According to PET-OMat-S (machine-learned potential), TiSi2C3 (P63mc, #186) has a bulk modulus K of 184 GPa. According to DFT-PBEsol, ordered Ga0.5Al0.5Bi (P3m1, #156) has a bulk modulus K of 43 GPa. According to GFN1-xTB (tight binding), In6N5P (P3m1, #156) has a bulk modulus K of 71 GPa. Measurements on SiC (phase not stated) find a bulk modulus of 224 GPa. According to WC, 2H-carborundum (P63mc, #186) has a bulk modulus K of 218 GPa. According to DFT-PBE, ordered InTe0.5Se0.5 (P4/mmm, #123) has a bulk modulus K of 44 GPa. According to PET-MAD-S 1.6 (machine-learned potential), In4AlGaAs3Sb3 (Cm, #8) has a bulk modulus K of 50 GPa. According to DFT-PBE, HfWN2 (P-6m2, #187) has a bulk modulus K of 300 GPa. At the MACE-MPA-0 (machine-learned potential) level, PbCdTe2 (R-3m, #166) shows a bulk modulus K of 42 GPa. At the DFT-PBEsol level, Mg2CdZnS2O2 (Pm) shows a bulk modulus K of 81 GPa. When CdS (wurtzite, P63mc) is measured, the bulk modulus is 62 GPa (298 K). At the DFT-PBE level, rock-salt cadmium monosulfide shows a bulk modulus K of 72 GPa. At the DFT-PBEsol level, InGa2B2P5 (I-4m2, #119) shows a bulk modulus K of 103 GPa. According to SevenNet-0 (machine-learned potential), MoGeO4 (Cmmm, #65) (remark: not the ground state; doubtful: it relaxed to a cell whose proportions differ from the given one's by over 8%) has a bulk modulus K of 204 GPa. According to DFT-PBEsol, Ti2N2O (Cmc21, #36) has a bulk modulus K of 104 GPa. At the SevenNet-l3i5 (machine-learned potential) level, Al2Cl5F (I4/mmm) shows a bulk modulus K of 56 GPa. At the DFT (LDA) level, Ga3Al3N2P4 (Cm, #8) shows a bulk modulus K of 104 GPa. At the rev-vdW-DF2 level, AgPt (P4/mmm, #123) shows a bulk modulus K of 168 GPa. At the CHGNet 0.3.0 (machine-learned potential) level, Ni2HfTiO6 (R3) shows a bulk modulus K of 138 GPa. According to PET-OMat-S (machine-learned potential), Mo8MnCoPt2Ni4 (I4/mmm, #139) has a bulk modulus K of 236 GPa. According to rev-vdW-DF2, ordered GeS0.25Se0.75 (Pm, #6) has a bulk modulus K of 29 GPa. According to DFT-PBEsol, RbPb2AsBr2 (P-6m2) has a bulk modulus K of 30 GPa. At the DFT-PBE level, MnFeNi (I4mm, #107) (remark: not the ground state) shows a bulk modulus K of 195 GPa. At the DFT-PBEsol level, MgHg3S3O (P3m1) shows a bulk modulus K of 64 GPa. According to PET-OMat-S (machine-learned potential), CdSnSb2 (P3m1, #156) has a bulk modulus K of 35 GPa. At the MACE-MPA-0 (machine-learned potential) level, La2NiS4 (I4/mmm, #139) shows a bulk modulus K of 77 GPa. According to MACE-MPA-0+D3(BJ) (machine-learned potential), NaAg3C2O6 (P-3m1, #164) has a bulk modulus K of 58 GPa. According to DFT-PBE, Sc4AlInN6 (C2, #5) has a bulk modulus K of 195 GPa. At the PET-MAD-S 1.6 (machine-learned potential) level, ordered PbTe0.25Se0.75 (R3m, #160) shows a bulk modulus K of 21 GPa. According to PET-OMat-S (machine-learned potential), CoRhCu2Al8 (P422, #89) has a bulk modulus K of 97 GPa. At the PET-MAD-S 1.6 (machine-learned potential) level, GaVC2 (P63mc) shows a bulk modulus K of 163 GPa. Experimentally, GaAs (F-43m) has a bulk modulus of 76 GPa (polycrystal, 298 K). At the PET-MAD-S 1.6 (machine-learned potential) level, WZ gallium monoarsenide shows a bulk modulus K of 64 GPa. At the DFT-r2SCAN level, Ba3CaTi4O12 (Im-3m, #229) shows a bulk modulus K of 184 GPa. According to MACE-MPA-0 (machine-learned potential), ordered In0.8Ga0.2Sb (Imm2, #44) has a bulk modulus K of 42 GPa.